With PBEsol, we obtain for random substitution of nitrogen by oxygen in Mo$_2$N [I4$_1$/amd] (12.0 defects per 100 lattice sites, i.e. 36% of the N sublattice) (remark: the perfect host distorts too; even the perfect host changes shape in PBEsol, so it may not keep this structure; a cell changed shape, which a film might not allow) a density of states at the Fermi level of 0.68 states/(eV atom). Calculations on the reaction Al* + 3 F* + 2 HBr(g) → Al vacancy + AlFBr2(g) + 2 HF(g) at a top Al atom (originally bonded to 5 F) on five-coordinate site of α-AlF$_3$(01$\bar{1}$2) (1.92 nm^2 surface supercell) with ωB97M-V//r²SCAN+rVV10 (remark: r2SCAN+rVV10 missed its lab check on which materials etch) yield an overall ΔE per removed atom of 5.90 eV. With PBEsol, we obtain for one adsorbed Ni atom on an Al(111) substrate (remark: the same calculation in r2SCAN+rVV10 missed its lab check on metal adatoms) an adatom adsorption energy E$_{ads}$ (gas-phase atom as zero, negative if bound) of -4.683 eV. With ωB97M-V//ωB97X-D3(BJ), we obtain for gaseous SnOF⁺ (cation of: fluorooxotin) (remark: a ground state's spin is unsure) a spin multiplicity of the ground state of 1. With r²SCAN+rVV10, we obtain for initially bare anatase TiO2(101), after replacing 7.8 O per nm² by 2 Cl each (1.16 nm² cell) (remark: a rebuilt layer, which a real surface needn't reach; from a provisional projection) a mean ICOHP per Cl-Ti bond, added Cl with 1 Ti neighbors of -5.07 eV and an ICOBI bond index of the Cl–Ti bonds, averaged over added Cl with Ti coordination number 1 of 1.14. With ωB97X-D3(BJ), we obtain for the gas-phase protolysis Cu(Me-amd) + HCOOH → Cu(HCOO) + HMe-amd (HMe-amd: N,N'-dimethylacetamidine, Me-amd: N,N'-dimethylacetamidinate) a d(Cu–O) of the new bond in the first product of 2.08 Å, a Mayer's bond order for the new copper-oxygen bond in the first-listed product of 0.78, a Hirshfeld atomic charge of copper in product 1 of 0.48 e, a H–N internuclear separation for the new bond in the second-listed product of 1.00 Å and a Mayer's bond order for the new hydrogen-nitrogen bond in the second-listed product of 0.97. With HSE06 on r²SCAN+rVV10 geometries, we obtain for P42/nmc-phase ZrO$_2$ whose cation sites are 6.25% Cd and whose O sites are 3.12% vacant, the vacancies compensating the dopant (fully relaxed, single Zr$_{30}$Cd$_2$O$_{62}$ SQS) (remark: not checked against measurements) a computed E$_{gap}$ (counting any defect levels) of 5.03 eV. Calculations on the surface reaction Ir(CH$_2$CHCH)(CO)$_3$_ads → Ir(CO)$_3$_ads + CH$_2$CHCH_ads over Ir(111) with optB88-vdW//rev-vdW-DF2 (remark: this method puts whole depositions too far uphill) yield a reaction energy with each species adsorbed separately of -0.56 eV. With rev-vdW-DF2//r²SCAN+rVV10, we obtain for the etch step (*CH2)SiF2(CH3) + HF(g) + NH3(g) → *CH3 + NH3(g) + SiF3(CH3)(g) (HF breaking the last Si-C back bond, with NH3 as the proton's relay) on α-cristobalite SiO$_2$(101) at a single-silanol coverage of 4.9 groups/nm² (supercell cross-section 1.63 nm²) (remark: r2SCAN+rVV10 missed its lab check on barriers; a higher saddle may lie on the way; the saddle covers only a later part of the step) an E$_{TS}$ (relative to separated reactants) of 0.04 eV. Calculations on the gas-phase reaction ZnCl(OEt) → ZnCl(OH) + C2H4 with PBE0-D3(BJ) yield an absolute wavenumber of the transition state's imaginary normal mode of 1663 cm^-1, a d(C-H) of the breaking bond in the transition state of 1.492 Å, a d(O-C) of the breaking bond in the transition state of 1.750 Å and a d$_{TS}$(O-H), forming bond of 1.173 Å. With r2SCAN, we obtain for an O atom (neighbours Ga at 1.82 Å (which has 3 O), Ga at 1.89 Å (4 O), In at 2.11 Å (6 O); 2.33 Å from the defect) at an O vacancy (charge +1; the missing O was bonded to 1 In, 1 Ga and 2 Zn; nearest metals Ga at 1.8 Å, Zn at 2.1 Å, In at 2.3 Å, Zn at 2.7 Å and Ga at 3.5 Å) in a-InGaZnO$_4$ obtained at a quenching rate of 270 K ps⁻¹ (remark: not checked against measurements; a learned potential made the glass; it may ionize in a larger cell; this form is never the stable one in HSE06) a ¹⁷O a$_{iso}$ of -64.2 MHz, a principal ¹⁷O hyperfine coupling constant of smallest magnitude of -57.1 MHz, an intermediate-magnitude principal component of the oxygen-17 hyperfine interaction of -57.6 MHz and a principal ¹⁷O hyperfine coupling constant of largest magnitude of -78.0 MHz. Calculations on the gas-phase reaction Y(iPr-fmd)3 + H2O → Y(OH)(iPr-fmd)2 + HiPr-fmd (iPr-fmd: N,N'-diisopropylformamidinato) with ωB97M(2)//PBE0-D3(BJ) (remark: not checked against measurements) yield a ΔH(298 K) of reaction of 46.5 kJ mol⁻¹. With r²SCAN+rVV10//rev-vdW-DF2, we obtain for CH$_3$CH$_2$CH$_2$* on N/Ti-terminated TiN(100) (remark: the same calculation in rev-vdW-DF2 missed its lab check) a formation energy w.r.t. CH$_4$(g) + H$_2$(g) of 1.83 eV. With rev-vdW-DF2, we obtain for OC(O)CHC(O)O/Pt(111) a net adsorbate charge (Bader partitioning of the electron density) of -0.97 e, a ΔΦ (after minus before adsorption) at one adsorbate per 1.29 nm² of 0.70 eV and a largest harmonic frequency of the adsorbed species of 3030 cm^-1. Calculations on the Si$_{\mathrm{Ga}}$-N$_{\mathrm{i}}$ associate in GaN (charge 0, Cs symmetry, local vibrational mode: the 2nd highest of 11) with RPBE at r²SCAN's lattice yield a harmonic wavenumber ν̃ of 937 cm^-1. Calculations on the initial uptake of HfCl4 after the inhibitor bis(dimethylamino)dimethylsilane (100 Pa; a layer with a one-molecule gap in each cell wherever it stays) on TiN(111) having a complete layer of O at the next N positions with H on one O in three, as against amorphous SiO$_2$ with 4.1 OH/nm² (P$_{prec}$ = 10 Pa) with transition-state theory on r²SCAN+rVV10 (no better than guessing on published processes) (remark: this method missed its lab check on sticking probabilities; first steps on ideal surfaces, not a film's selectivity; one patch of a glass that a learned potential made; the slab has a lower form; this approach missed its lab check on selectivity; uptake on SiO2 may be too high; uptake on oxidised TiN is rough) yield a log₁₀ of the uptake-rate ratio of oxidized TiN to SiO$_2$ at 150 °C of 0.1, a log₁₀ of the uptake-rate ratio of oxidized TiN to SiO$_2$ at 250 °C of 0.5 and a log₁₀ of the uptake-rate ratio of oxidized TiN to SiO$_2$ at 350 °C of 1.1. Calculations on Rh$_2$Si(111) [Pnma] (outer planes as cut: Rh/Rh/Rh/Rh at depths of 0.0/0.2/0.4/0.5 Å, axes: 5.5 × 3.9 × 7.4 Å) with r²SCAN+rVV10//rev-vdW-DF2 (remark: not checked against measurements) yield a vacuum work function of 4.56 eV. With PBEsol, we obtain for the fcc Cu(111) / 4 atomic planes of bcc Ta(110) / fcc Cu(111) junction (listed from the bottom up, matched at 14:10:14 surface cells, strained by up to 2.1%, each crystal's close-packed rows turned from the last one's by 9° then 9°, the two leads twinned) (remark: the same calculation in r2SCAN missed its lab check; an idealized interface) an adhesion energy per unit area between the Ta and the upper Cu of 3.61 J m-2. With r²SCAN with HSE06 band edges, we obtain for an As$_{\mathrm{i}}$ center in rhombohedral YOF (Δμ$_i$ = 0 for all elements, relative to the elemental phases) (remark: a lower state may be missing; the guest may have taken a host atom's site; an unsure finite-size correction; not checked against measurements) a defect formation enthalpy with the Fermi energy at midgap of 6.58 eV and an equilibrium charge state for a mid-gap Fermi level of 3 e. With r²SCAN+rVV10//rev-vdW-DF2, we obtain for the dissociation of adsorbed SiHF$_3$ into adsorbed SiHF$_2$ and F on Rh(111) (remark: the same calculation in rev-vdW-DF2 missed its lab check; it probably has a faster way to split; DFT didn't follow the whole path; the slab's lower magnetic state isn't used) an activation barrier relative to the adsorbed reactant of 0.76 eV and a transition-state level on the energy profile, with the gas-phase reactant as zero of 0.42 eV. With RPBE, we obtain for the Cu vacancy on Al-terminated D513 Cu2Al3(0001) (ideal cut) (remark: not checked against measurements; its lowest form is Al vacancy plus Al on Cu's site; another, rearranged cut of this plane is lower; this ideal face wouldn't be stable in equilibrium) a ΔE$_f$^eff vs. stoichiometric bulk at 300 °C of 0.85 eV. With PBE0-D3(BJ)/SMD//B3LYP-D4 with no outer waters, we obtain for the reaction of [Co(H$_2$O)$_6$]²⁺ with CHN$_4$⁻ in water to give [Co(CHN$_4$)(H$_2$O)$_5$]⁺ and H$_2$O (ligand, in any protonation state: tetrazolate) (remark: the same calculation in ωB97M-V/SMD missed its lab check; the method's mean absolute error on like measurements is 8.8 log units) a log K for binding at 25 °C of 6.6. With PBEsol, we obtain for HfO$_2$:Y (Pca2₁, 6.25% cation-site substitution, 1.56% of O sites vacant for charge balance) ((111) thin film under +3% epitaxial strain, equal biaxial, one Hf$_{30}$Y$_2$O$_{63}$ SQS supercell, single-domain, Cartesian 1 along the longest lattice vector of the polar cell, 3 along +P with fluorite as the zero of polarization) (remark: not checked against measurements; functionals disagree widely) an effective thin-film piezoelectric coefficient d$_{33}$,f (substrate-clamped, along the surface normal) of 1.44 pm/V. Calculations on the aqueous equilibrium [MoO3(OH)]⁻ + C3H6O3 ⇌ [MoO2(C3H4O3)(OH)(H2O)]⁻ (ligand, in any protonation state: L-lactate) with ωB97M-V/SMD//B3LYP-D4 with no outer waters (remark: not checked against measurements, and ωB97M-V/SMD's mean absolute error on binding constants is 8.1 log units) yield a log_10 K (25 °C) of 1.7 and a ΔG°_rxn(25 °C) of -9.6 kJ mol⁻¹. With harmonic transition-state theory on optB88-vdW//rev-vdW-DF2, we obtain for the elementary step H$_2$O* + I* → HI* + OH* on hexagonal MoSi$_2$(10$\bar{1}$1) with Si termination (remark: the same calculation in rev-vdW-DF2 missed its lab check on barriers) a log10 of the reverse reaction rate per site in s⁻¹ at unit coverages and 300 °C of 9.7. With LDA, we obtain for wurtzite-structure Al$_{0.67}$Sc$_{0.33}$N with 16.7% of its cation sites occupied by Gd (fully relaxed, single Al$_{24}$Sc$_{16}$Gd$_8$N$_{48}$ SQS) a static dielectric constant perpendicular to c at fixed strain of 11.29 and an ε$_∥$(0) for E ∥ c at fixed strain of 16.41. Calculations on H loss from C$_2$H$_6$* to give C$_2$H$_5$* and H* on the N-terminated (10$\bar{1}$1) facet of epsilon-TaN with harmonic transition-state theory on optB88-vdW//rev-vdW-DF2 (remark: the same calculation in rev-vdW-DF2 missed its lab check on barriers) yield a log10 of the forward rate coefficient in s⁻¹ at 200 °C of 9.9, a log10 of the forward rate coefficient in s⁻¹ at 300 °C of 10.4, a log10 of the forward rate coefficient in s⁻¹ at 400 °C of 10.7, a log10 of the reverse reaction rate per site in s⁻¹ at unit coverages and 300 °C of 2.6 and a base-10 logarithm of the reactive sticking coefficient at 300 °C of -0.2. With BEEF-vdW on rev-vdW-DF2 geometries, we obtain for an ordered monolayer of the thiol C2H6S (R-SH → RS* + ½ H2, R = ethyl) on bare Cu(111) substrate (4.55 × 10¹⁴ molecules/cm², 1 per cell) (remark: this kind of calculation missed its lab check; without the metal adatoms that real thiolates bind; such changes were mostly too negative) a work-function modification Δϕ due to the coating of -1.10 eV. Calculations on a Pt$_{\mathrm{C}}$ center in cubic diamond (C) with DD-RSH-CAM yield a nearest-neighbour distance d$_{NN}$ of Pt (neighbour: C), charge +2 of 1.84 Å, a platinum displacement from the lattice site in the +2 charge state of 0.03 Å, a nearest-neighbour distance d$_{NN}$ of Pt (neighbour: C), charge +1 of 1.85 Å, a platinum displacement from the lattice site in the +1 charge state of 0.09 Å, a nearest-neighbour distance d$_{NN}$ of Pt (neighbour: C), charge 0 of 1.83 Å and a platinum displacement from the lattice site in the 0 charge state of 0.22 Å. With rev-vdW-DF2 on r²SCAN+rVV10 geometries, we obtain for the reaction Si-O + H2O → Si-OH + H-O of one molecule with one Si-O bond in Na$_2$Si$_2$O$_5$ in the amorphous state (one site chosen for a low-lying TS, bond length 1.57 Å, attacked Si neighbors: 4 O, leaving O neighbors: 1 Si + 3 Na, angles to the bond: 92°, 100°, 147°) (remark: the same calculation in r2SCAN+rVV10 missed its lab check on reaction energies; a learned potential made the glass; other bonds change too; the search is unsure in glasses with a metal; the attacked bond doesn't fully break) a ΔE$_{rxn}$ (vs. free molecule + empty glass, negative = favourable) of -0.71 eV. With PBE0-D3(BJ)//ωB97X-D3(BJ), we obtain for the gas-phase electron–RuO(OH) collision process yielding the Ru(OH)⁺ fragment ion, a neutral O atom and 2 free electrons (remark: not checked against measurements; a ground state's spin is unsure) a thermochemical threshold at 0 K of 12.64 eV. Calculations on the gas-phase reaction NbCl5 + NH3 → NbCl4(NH2) + HCl with CCSD(T)//PBE0-D3(BJ) (remark: not checked against measurements; the barrier from the reactants' complex may be much higher) yield a Δ‡H (one step, 298 K, from separated reactants) of 27.7 kJ mol⁻¹.